DFT results

YScN2 (P-3m1), P substituting for N (next to 6 Y), 1 in 24; hybrid DFT (HSE06); substitution energy: 3.13 eV
RuBiO₄ (001) surface (P2₁/c), 11.0 Å thick film; DFT (PBEsol); mean distance to the closest neighbouring atom: 1.956 Å; film thickness (nucleus to nucleus): 10.09 Å; minimum interatomic distance: 1.798 Å